First-principles data

## orthorhombic CuNiLaCa [Amm2], -4.5% uniaxial strain parallel to [001]
PBEsol+SOC results
DOS near EF (about ±0.2 eV): 0.755 states/eV per atom
avg. Fermi velocity vF: 3.366 10⁵ m/s

## Ta3Nb5Au2 [Amm2], at 2 GPa
r²SCAN+D3(BJ)-ATM+SOC results
DOS near EF (about ±0.2 eV): 0.883 states/eV per atom

## TiRuNiZn [Pmmm], on the lattice of ScRuNiZn
GGA-PBEsol results
remark: doubtful
DOS near EF (about ±0.2 eV): 0.279 states/eV per atom

## tetragonal InB₄P₃As₂ [I4̄m2]
r²SCAN results
DOS near EF (about ±0.2 eV): 0.239 states/eV per atom